First-principles data

Q: What does r²SCAN molecular dynamics give for the recoil ejection of HfCl from the surface of amorphous HfO2 with 6.7 OH per nm², then modified (OH replaced by Cl: 6.7 per nm²) (kick along the outward normal to the group HfCl as a whole with ligands that it shared with its neighbours, which has 3 Hf-O, 3 Hf-Cl and 1 Cl-Hf bonds to the surface and whose Hf lies 3.66 Å below the highest atom, 1.19 nm² cell at 0 K, one trajectory after a recoil of 15.38 eV, the departing fragment being the kicked atoms with any ligands that hung on them, less any that have broken away) (remark: may be off, as the trajectory didn't conserve energy well; a learned potential made the glass)?
A: The upward displacement of the departing fragment at t = 179.74 fs is 3.52 Å, the upward displacement of the departing fragment at t = 227.74 fs is 4.01 Å, the upward displacement of the departing fragment at t = 296.69 fs is 4.52 Å, the upward displacement of the departing fragment at t = 376.18 fs is 5.00 Å, the upward displacement of the departing fragment at t = 436.18 fs is 5.52 Å and the upward displacement of the departing fragment at t = 505.14 fs is 6.02 Å.